compound; space group; theory; result; observed
lithium iron chromium oxide LiFe4CrO8; C2/m, no. 12; PBE+U; mass density 4.60 g/cm3; -
sodium iron oxide Na5Fe4O8; P1, no. 1; r²SCAN; "mass density 3.44 g/cm3; energy relative to competing phases 80 meV per atom; cohesive energy (E_coh) 4.40 eV atom⁻¹"; -
brannerite-type thorium titanate; -; r²SCAN; "mass density 6.07 g/cm3; energy relative to competing phases 0 meV per atom; cohesive energy (E_coh) 7.21 eV atom⁻¹"; density = 6.13 g/cm³ (synthetic, calcined hydroxides, X-ray diffraction)
fergusonite thulium niobate; -; GGA-PBE; "mass density 7.39 g/cm3; energy relative to competing phases -74 meV per atom"; -
LiMnCrF6; P321; r²SCAN+U; "mass density 3.69 g/cm3; energy relative to competing phases -20 meV per atom"; density = 3.698 g/cm³ (trigonal, X-ray density)
Nb3In; Pm-3n; r²SCAN; "mass density 8.75 g/cm3; cohesive energy (E_coh) 5.48 eV atom⁻¹; density of states at the Fermi level 1.62 per eV per atom"; -
scandium cobalt boride ScCo3B2; P6/mmm, no. 191; r²SCAN; "mass density 6.67 g/cm3; energy relative to competing phases 7 meV per atom; cohesive energy (E_coh) 5.56 eV atom⁻¹; density of states at the Fermi level 0.33 per eV per atom"; -
Sc(OH)2Br; P63/mmc, no. 194; r²SCAN+rVV10; "mass density 3.80 g/cm3; energy relative to competing phases 92 meV per atom; cohesive energy (E_coh) 4.68 eV atom⁻¹"; -
sodium aluminum telluride NaAlTe2; I4/mcm, no. 140; r²SCAN+rVV10; "mass density 4.42 g/cm3; energy relative to competing phases -5 meV per atom; cohesive energy (E_coh) 3.28 eV atom⁻¹"; -
yttrium magnesium palladium germanide YMgPdGe2; I-4m2, no. 119; r²SCAN; "mass density 6.44 g/cm3; cohesive energy (E_coh) 4.30 eV atom⁻¹; density of states at the Fermi level 0.22 per eV per atom"; -
Ni3Be4; P42/mnm; r²SCAN; "mass density 5.44 g/cm3; energy relative to competing phases 337 meV per atom; cohesive energy (E_coh) 4.24 eV atom⁻¹; density of states at the Fermi level 0.37 per eV per atom"; -
MoTeS; P21/m, no. 11; r²SCAN+D4; "mass density 6.27 g/cm3; energy relative to competing phases 19 meV per atom; density of states at the Fermi level 0.35 per eV per atom"; -